Simulation summary

| Compound | Symmetry | System | Functional | Remark | Result |
|---|---|---|---|---|---|
| In2GaVO6 | P-6m2 | - | r²SCAN | - | stabilisation energy of the lowest-energy order found (collinear or non-collinear) with respect to the candidate's own magnetic order 0.0 meV per magnetic atom; energy lowering due to spin noncollinearity with the structure frozen 0.0 meV per magnetic atom; noncollinear (NCL) energy gain ΔE vs. the lowest collinear (CL) state 0.0 meV per magnetic atom; energy gain of noncoplanar order over the lowest coplanar or collinear state 0.0 meV per magnetic atom; EFM − E_min (minimum over collinear and non-collinear orders) 0.0 meV per magnetic atom; magnetisation with non-collinear order allowed 0.20 T |
| Li₂RuTaO₆ (lithium ruthenium tantalum oxide) | Pc, no. 7 | (201) surface plane | r²SCAN | may be polar | surface energy γ 1.35 J m-2 |
| Ir₂SiO₆ | P2₁, no. 4 | - | r²SCAN | - | magnetization M 0.00 μB/atom |
| BiScTe₃ (bismuth scandium telluride) | P2/c, no. 13 | - | r2SCAN+rVV10 | - | magnetization M 0.00 μB/atom |
| Ba₂MoN₃ (barium molybdenum nitride) | Cmce, no. 64 | - | r²SCAN | - | heat of formation -1.00 eV atom⁻¹ |
| AuBe | P213 | - | r²SCAN | - | B0 160 GPa |
| ScBN2 | I-42d | - | r²SCAN | - | D_calc 4.05 g/cm³; decomposition energy ΔEd (compound minus competing phases) 499 meV atom⁻¹; cohesive energy 6.23 eV atom⁻¹ |
| Ag₅Au₃Si₂ (silver gold silicide) | Cmcm, no. 63 | spin polarisation off | r²SCAN | - | cell volume per atom 18.1 Å³/atom |